Compound  Symmetry  Method  Remark  ΔH_mix relative to AgCl (Fm-3m) and AgBr (Fm-3m) [meV/atom]
Ag2BrCl  P4/mmm  rSCAN  doubtful: it includes the strain energy of another functional's geometry  5.502